{"formula": "Hf4InGaC2", "sg": "P-6m2", "xc": "r2SCAN", "mean atomic volume [Å³ per atom]": 16.9}
{"formula": "ZnAu2O2", "sg": "P41212", "xc": "r2SCAN", "mean atomic volume [Å³ per atom]": 14.5}